a (111)-oriented SrTiO<sub>3</sub>/SrSnO<sub>3</sub> perovskite superlattice (2 and 2 cation planes in turn, stress-free, space group Pc, pseudocubic axes a ≤ b ≤ c, single domain at 0 K and fixed strain) was studied in r2SCAN+rVV10 with PBEsol's Born charges and ε∞ (remark: this method missed its lab check; omits the quantum motion that keeps real SrTiO3 non-polar), where its smallest principal value of the zero-frequency dielectric tensor equals 31.9, its middle eigenvalue of ε<sub>static</sub> equals 59.4 and its largest principal static dielectric constant equals 72.5.
Within HSE06+rVV10 on r2SCAN+rVV10 geometries, one Ag atom on free-standing monolayer h-BN with a four-atom hole (one B and its three neighbours) (where it lands, in a periodic sheet of 68 atoms) is found to have an ε<sub>HOMO</sub> relative to E<sub>vac</sub> on the atom's side of -3.64 eV and an absolute LUMO level on the vacuum scale, atom side of -2.46 eV.
the reaction cyclo[CH2CHCHCHCHCH]* → C6H6* + H* on Mo(111) was studied in r2SCAN+rVV10//rev-vdW-DF2 (remark: the same calculation in rev-vdW-DF2 missed its lab check), where its forward barrier E<sub>a</sub>,fwd, referenced to the adsorbed reactant equals 0.17 eV.
Within optB86b-vdW on r2SCAN geometries, interstitial Co in NbB2 (space group P6/mmm) (remark: not checked against measurements; it pushes an atom of B off its site) is found to have a dissolution energy of Co, referenced to bulk Co of 4.38 eV.
the gas-phase protolysis Ga(CH3)3 + HI → Ga(CH3)2I + CH4 was studied in ωB97M-V//ωB97X-D3(BJ) (remark: this method missed its lab check on activation energies), where its ΔH‡(298 K) relative to separated reactants on the singlet surface equals 20.5 kJ/mol.
Within r2SCAN with half a core hole, an O atom (neighbours Zn at 1.91 Å (which has 4 O), Zn at 1.99 Å (4 O), Zn at 2.06 Å (4 O), In at 2.17 Å (6 O)) in amorphous In-Ga-Zn oxide (In:Ga:Zn = 1:1:4) (defect-free, quenched sample 2, 1 eV broadening, energy scale calibrated to ZnO's measured peak) (remark: such values missed their lab check; a learned potential made the glass) is found to have an O K-edge XANES onset energy at σ = 0.25 Mb of 532.20 eV, a normalized first moment of the O K-edge XAS spectrum over 528–548 eV of 538.69 eV, an O K-edge XAS peak position (1st of 4 peaks) of 534.6 eV, an O K-edge absorption peak energy (2nd of 4 peaks) of 536.8 eV, a position of the 3rd of 4 oxygen K-edge X-ray absorption peaks of 543.0 eV and an O K-edge XANES peak energy (peak 4 of 4) of 546.1 eV.
A Zn atom (bonded to 5 O; to 4 O without the defect; 3.69 Å from the defect) at an O vacancy holding one H (charge -1; as H on metal; the missing O was bonded to 1 In, 1 Ga and 1 Zn; nearest metals Zn at 1.8 Å, In at 2.3 Å, Ga at 2.8 Å, Zn at 3.2 Å and Ga at 3.5 Å) in amorphous InGaZnO_x (In/Ga/Zn molar ratio 1/3/2) was studied in HSE06 on r2SCAN geometries (remark: such values missed their lab check; a learned potential made the glass; metals trap two of the electrons, and in HSE06 such forms are almost never as stable as charge +1; includes a lasting rearrangement of the glass), where its C_Q (e²qQ/h) of ⁶⁷Zn equals 15.0 MHz.
Within HSE06 on r2SCAN geometries, an O atom (bonded to 1 In, 2 Ga and 1 Zn; 3.01 Å from the defect) at an O vacancy holding two H (charge 0; as two H on metals; the missing O was bonded to 1 In and 2 Ga; nearest metals Ga at 2.0 Å, Ga at 2.0 Å, In at 2.4 Å, Zn at 2.9 Å and Zn at 3.0 Å) in non-crystalline InGaZnO<sub>4</sub> (remark: such values missed their lab check; a learned potential made the glass) is found to have a ¹⁷O quadrupole coupling C_Q (eQV_zz/h) of 3.92 MHz.
Within r2SCAN-D4/SMD//B3LYP-D4, the aqueous cleavage of the Si-O bond of Si(OH)3-OSiH3 (a cluster model of SiO2) by H2F3⁻ (3 further explicit waters, etchant at 1 mol/L, associative path) (remark: this method missed its lab check) is found to have an Int3 adduct free energy vs. free reactants (25 °C) of 30.6 kJ/mol and a ΔG<sub>PC</sub> relative to isolated reactants (T = 25 °C) of -5.7 kJ/mol.
Within r2SCAN-D4/SMD//B3LYP-D4, the breaking of the Sn-O bond in a cluster model of SnO<sub>2</sub>, Sn(OH)<sub>3</sub>-OSn(OH)<sub>3</sub>, on reaction with HF in the aqueous phase (1 further explicit water, etchant at 1 mol/L, a path on which the metal first binds the new group) (remark: this method missed its lab check; the metal has fewer neighbors than in many solids, so may react far more easily than its film; the metal may hold too few waters; ωB97M-V's barriers on metals are below measured ones; forms with a further bridge, which can be much lower, were left out) is found to have an effective activation Gibbs energy at 25 °C (maximum rise above the lowest preceding minimum, reactants included) of 54.2 kJ/mol and a log10 of the pseudo-first-order Eyring rate constant per bond in s⁻¹ at 25 °C and 1 mol/L etchant of 3.3.
Within r2SCAN+rVV10 on rev-vdW-DF2 geometries, an ordered monolayer of the phosphonic acid C12H27O3P (R-PO(OH)2 → RPO3H* + ½ H2, R = dodecyl) on bare (111)-oriented rhodium surface (molecules packed at 4.6 per nm², 2 to a cell) (remark: not checked against measurements) is found to have a grafting energy per molecule from the vapour onto the ungrafted surface (favourable when negative) of -2.65 eV and a Φ<sub>bare</sub> of 5.25 eV.
Within r2SCAN on HSE06 geometries, an In-site vacancy (V<sub>In</sub>) in bixbyite In<sub>2</sub>O<sub>3</sub> (space group Ia-3) (charge 0, spin 1/2, on the In site with 6 O at a mean 2.19 Å, about C2 symmetry, nucleus: In with 5 O at 2.09 to 2.19 Å, 2.51 Å from the atom with the most spin, mean of 2 alike) (remark: the isotropic part lacks core polarization) is found to have a ¹¹⁵In isotropic hyperfine constant of -31.8 MHz and a ¹¹⁵In dipolar hyperfine coupling T (A∥ = A<sub>iso</sub> + 2T) of 0.42 MHz.
Within r2SCAN+rVV10, a surface Mg atom (bonded to 5 O, and to N of the adsorbate; 0.1 Å above the adsorbate-free surface's top heavy atom; one of 2 alike) beside intact adsorbed N2H4 on clean MgO(100) (coverage = 0.71/nm2) is found to have a shortest Mg–O bond length of 2.10 Å, a max. Mg-O bond distance of 2.17 Å and an interatomic distance of the Mg-N bond (substrate to adsorbate) of 2.37 Å.
Cr on Al's site in α-Al2O3 (space group R-3c) (charge 0, spin 3/2, about C3 symmetry, nucleus: Al with 6 O at 1.85 to 1.98 Å, 3.53 Å from the atom with the most spin, mean of 3 alike) was studied in r2SCAN on HSE06 geometries, where its e²qQ/h of ²⁷Al equals 2.13 MHz and its ∫(ρ↑ − ρ↓) dV over the atom's Voronoi cell equals 0.003 electrons.
the gas-phase ion-pair formation e⁻ + ZnH(NHtBu) → ZnH⁻ + NHtBu⁺ (rearranged) + e⁻ was studied in r2SCAN-D4//ωB97X-D3(BJ) (remark: not checked against measurements), where its thermochemical reaction threshold ΔE(0 K) equals 7.47 eV.
Within r2SCAN with HSE06 band edges, a substitutional H impurity (H<sub>Ge</sub>) in diamond-cubic Ge (space group Fd-3m) (remark: an unsure finite-size correction; a less sure level; a charge may not be stable; this method missed its lab check on levels) is found to have a zero-phonon line for hole capture in charge state -2 of 0.43 eV, a reorganisation energy λ for hole capture by a centre of charge -2 of 0.07 eV and a FWHM at 300 K of the luminescence from hole capture by a centre of charge -2 of 0.15 eV.